Computed values

Task: estimate the HSE06 hybrid DFT result for the Ge dangling bond backed by Ge_2O, with added NH2, in the interface region of Al2O3 on a Ge(001) substrate (d = 0.8 Å into Ge, interface 1: upper Ge(001)/Al2O3) (remark: one site in one model; the site was built around H, so may be tight; a lower structure may be missing; the passivant also bonds to other atoms; not checked against measurements).
Answer: passivation reaction energy (negative if exothermic) exchanging atoms with N2 molecules and H2 molecules (Fermi level at mid-gap of Ge) -1.75 eV and passivation reaction energy (negative if exothermic) from NH3, releasing 1/2 H2 (Fermi level at mid-gap of Ge) -0.63 eV

Task: estimate the HISS result for an O vacancy with added NH near the interface of SiO2 on the polar faces of 4H-SiC (0.9 Å deep in amorphous SiO2 measured from interface 1, SiO2 on the (0001) Si face of 4H-SiC) (remark: one site in one model; not checked against measurements).
Answer: passivation reaction energy (negative if exothermic) exchanging atoms with N2 molecules and H2 molecules (Fermi level at mid-gap of 4H-SiC) -2.99 eV and passivation reaction energy (negative if exothermic) from NH3, releasing H2 (Fermi level at mid-gap of 4H-SiC) -1.76 eV

Q: What does HSE06 hybrid DFT give for an O vacancy plus added NH near the interface between amorphous SiO2 and the amorphous InGaZnO4 beneath it (z = 0.7 Å into amorphous InGaZnO4, with z = 0 at interface 2) (remark: one site in one model; a lower structure may be missing; not checked against measurements)?
A: The passivation reaction energy (negative if exothermic) exchanging atoms with N2 molecules and H2 molecules (Fermi level at mid-gap of amorphous InGaZnO4) is 1.15 eV and the passivation reaction energy (negative if exothermic) from NH3, releasing H2 (Fermi level at mid-gap of amorphous InGaZnO4) is 2.26 eV.

Q: What does r2SCAN meta-GGA give for a Si dangling bond (backed by three O) with added NH2 near the interface of SiO2 on Si0.75Ge0.25(001) strained to Si (z = 3.6 Å into amorphous SiO2, with z = 0 at interface 2) (remark: one site in one model; the site was built around H, so may be tight; a lower structure may be missing; not checked against measurements)?
A: The passivation reaction energy (negative if exothermic) exchanging atoms with N2 molecules and H2 molecules (Fermi level at mid-gap of Si0.75Ge0.25) is -3.46 eV and the passivation reaction energy (negative if exothermic) from NH3, releasing 1/2 H2 (Fermi level at mid-gap of Si0.75Ge0.25) is -2.47 eV.

Q: What does HISS give for a Si dangling bond (backed by three O) with added NH2 near the interface of nitrided SiO2 on Si(001) (z = 5.9 Å into amorphous SiO2, with z = 0 at interface 1) (remark: one site in one model; the site was built around H, so may be tight; a lower structure may be missing; not checked against measurements)?
A: The passivation reaction energy (negative if exothermic) exchanging atoms with N2 molecules and H2 molecules (Fermi level at mid-gap of Si) is -2.93 eV and the passivation reaction energy (negative if exothermic) from NH3, releasing 1/2 H2 (Fermi level at mid-gap of Si) is -1.71 eV.

Task: estimate the r2SCAN meta-GGA result for an O vacancy plus added NH near the interface between amorphous La2O3 and the amorphous SiO2 beneath it (z = 0.5 Å into amorphous La2O3, with z = 0 at interface 1) (remark: one site in one model; not checked against measurements).
Answer: passivation reaction energy (negative if exothermic) exchanging atoms with N2 molecules and H2 molecules (Fermi level at mid-gap of amorphous La2O3) -2.72 eV and passivation reaction energy (negative if exothermic) from NH3, releasing H2 (Fermi level at mid-gap of amorphous La2O3) -1.73 eV

Task: estimate the HISS result for an O vacancy plus added NH near the interface between amorphous HfO2 and the amorphous In2O3 beneath it (z = 2.4 Å into amorphous In2O3, with z = 0 at interface 1) (remark: one site in one model; a lower structure may be missing; the passivant doesn't stay bonded at the defect; the defect moves or rebonds away from this site; not checked against measurements).
Answer: passivation reaction energy (negative if exothermic) exchanging atoms with N2 molecules and H2 molecules (Fermi level at mid-gap of amorphous In2O3) 0.11 eV and passivation reaction energy (negative if exothermic) from NH3, releasing H2 (Fermi level at mid-gap of amorphous In2O3) 1.34 eV

Task: estimate the r2SCAN meta-GGA result for a Ga dangling bond (backed by three N) with added NH2 near the interface of Al2SiO5 on GaN(0001) (0.8 Å deep in GaN, interface 1, Ga-face (0001) GaN/Al2SiO5) (remark: one site in one model; the site was built around H, so may be tight; a lower structure may be missing; the passivant also bonds to other atoms; its depth differs with its charge; not checked against measurements).
Answer: passivation reaction energy (negative if exothermic) exchanging atoms with N2 molecules and H2 molecules (Fermi level at mid-gap of GaN) -0.27 eV and passivation reaction energy (negative if exothermic) from NH3, releasing 1/2 H2 (Fermi level at mid-gap of GaN) 0.72 eV

Task: estimate the HSE06 hybrid DFT result for a regular Si-Si bond with added NH near the interface of SiO2 on Si0.5Ge0.5(001) strained to Si (at a depth of 1.6 Å in the Si0.5Ge0.5 from interface 1) (remark: one site in one model; a lower structure may be missing; not checked against measurements).
Answer: passivation reaction energy (negative if exothermic) exchanging atoms with N2 molecules and H2 molecules (Fermi level at mid-gap of Si0.5Ge0.5) -1.24 eV and passivation reaction energy (negative if exothermic) from NH3, releasing H2 (Fermi level at mid-gap of Si0.5Ge0.5) -0.13 eV